With ωB97M-V//r²SCAN+rVV10, we obtain for tetraisopropoxohafnium adsorbed on a full inhibitor layer of bis(dimethylamino)dimethylsilane (bound by SiMe2(NMe2)2 + H* → SiC4H12N* + C2H7N; 1.7 per nm²), less one molecule per cell, on amorphous HfO2 with 6.7 OH per nm² (1.19 nm² cell) (remark: not checked against measurements; crowded by its periodic images; includes a rearrangement of the surface; one patch of a glass that a learned potential made) an adsorption energy of the intact molecule, negative when bound of -1.90 eV.